{"compound": "In2Al4N3P3", "space_group": "Cm", "method": "PET-MAD-S 1.6 (machine-learned potential)", "shear sound speed (polycrystalline) [km/s]": 3.806, "Debye temperature (elastic) [K]": 495.9}